First-principles data

[SevenNet-0 (machine-learned potential)] As3 La8 Se5 in R-3m, V_Se (q = 0) center (site 1 of 3), relative to the pure elements, supercell of 32 atoms: formation energy = 4.79 eV
[r2SCAN+D3(BJ)-ATM] Bi3 Pd12 Zr1 in P4/mmm, V_Bi (q = 0) center (site 2 of 2), relative to the pure elements, supercell of 32 atoms (remark: doubtful: it includes the strain energy of another functional's geometry): formation energy = 1.73 eV
[r2SCAN] Se2 Te3 Zn5 in Imm2, Te_Se (q = 0) center, relative to the pure elements, supercell of 30 atoms: formation energy = 0.55 eV
[WC] Al2 Mg6 Sr1 in P4/mmm, V_Mg (q = 0) center (site 1 of 3), relative to the pure elements, supercell of 72 atoms (remark: doubtful: it includes the strain energy of another functional's geometry): formation energy = 1.02 eV
[SevenNet-l3i5 (machine-learned potential)] Y3Rh2 in R-3, neutral N interstitial, 30-atom cell, from the pure elements: formation energy = -2.81 eV
[optB88-vdW] Ti6AlAs2 in P31m, neutral As vacancy, 27-atom cell, from the pure elements (remark: doubtful: it includes the strain energy of another functional's geometry): formation energy = 4.01 eV
[PET-OMAD-S (machine-learned potential)] Ga1 Ir3 La2 in R-3m, V_La (q = 0) center, relative to the pure elements, supercell of 24 atoms: formation energy = 3.13 eV
[PET-OMat-S (machine-learned potential)] Ge7 Mn2 Y3 in P2/m, V_Ge (q = 0) center (site 3 of 4), relative to the pure elements, supercell of 24 atoms: formation energy = 1.53 eV
[PBEsol] NbC (niobium(IV) carbide) in P63/mmc, V_C (q = 0) center (site 1 of 2), 48-atom supercell, Nb-rich conditions: formation energy = -0.69 eV
[PBEsol] Ga4Al4AsSb7 in P1, neutral As-on-Ga antisite (site 1 of 4), 32-atom cell, from the pure elements: formation energy = 1.38 eV
[HSE06] Mg3BN3 (magnesium boronitride) in P4/mmm, V_B (q = 0) center, relative to the pure elements, supercell of 56 atoms (remark: doubtful: it includes the strain energy of another functional's geometry): formation energy = 6.22 eV
[HSE06] Ni11 Si1 Y1 in C2/m, Si_Ni (q = 0) center (next to 8 Ni and 2 Si), relative to the pure elements, supercell of 26 atoms (remark: doubtful: it includes the strain energy of another functional's geometry): formation energy = -0.70 eV
[PBEsol] Ga1 Ge1 Y1 in P3m1, V_Y (q = 0) center, relative to the pure elements, supercell of 24 atoms: formation energy = 3.14 eV
[HSE06] In6NPAs4 in C2, neutral In vacancy (site 2 of 3), 36-atom cell, from the pure elements (remark: doubtful: it includes the strain energy of another functional's geometry): formation energy = 4.30 eV
[r2SCAN] Al5 P1 Ru6 in Immm, V_Ru (q = 0) center (next to 7 Al, 1 P and 6 Ru), relative to the pure elements, supercell of 24 atoms: formation energy = 1.79 eV
[r2SCAN] InGaAl2N4 in Amm2, neutral In vacancy, 32-atom cell, from the pure elements: formation energy = 5.69 eV
[r2SCAN] YScO3 (yttrium orthoscandate) in R3, V_O (q = 0) center (site 2 of 2), relative to the pure elements, supercell of 30 atoms: formation energy = 6.99 eV
[MACE-MPA-0+D3(BJ) (machine-learned potential)] Al7 As3 P2 Sb2 in R3m, V_P (q = 0) center (site 2 of 2), relative to the pure elements, supercell of 56 atoms: formation energy = 2.71 eV
[r2SCAN] FePd2Ni5 in Pbam, neutral Fe-on-Ni antisite (site 3 of 3), 32-atom cell, from the pure elements: formation energy = -0.11 eV
[HSE06] C2 Ge4 Si5 Sn1 in P1, V_C (q = 0) center (next to 3 Si and 1 Sn), relative to the pure elements, supercell of 24 atoms (remark: doubtful: it includes the strain energy of another functional's geometry): formation energy = -2.00 eV
[r2SCAN] Ba2 Pd1 Sn3 in Fmmm, V_Pd (q = 0) center, relative to the pure elements, supercell of 24 atoms: formation energy = 1.31 eV
[PBEsol] Mg1 S5 Se1 Zn5 in Cm, Mg_Zn (q = 0) center (site 3 of 5), relative to the pure elements, supercell of 36 atoms: formation energy = -1.08 eV
[HSE06] Ag2 Fe1 O4 Zn1 in P2/m, V_Ag (q = 0) center (site 1 of 2), relative to the pure elements, supercell of 32 atoms (remark: doubtful: it includes the strain energy of another functional's geometry): formation energy = 2.10 eV
[PBEsol] Se1 Sr3 Te2 in P-3m1, V_Sr (q = 0) center (next to 3 Se and 3 Te), relative to the pure elements, supercell of 24 atoms: formation energy = 6.04 eV